Computed values

| crystal | space group | method | elastic constant C33 [GPa] | elastic constant C44 [GPa] | Poisson's ratio (Hill average) | longitudinal speed of sound in a polycrystal [km/s] | transverse speed of sound in a polycrystal [km/s] | elastic Debye temperature [K] |
|---|---|---|---|---|---|---|---|---|
| Ta4Os | I4/m | DFT-PBEsol | 371.0 | 103.6 | 0.331 | 4.535 | 2.282 | 297.6 |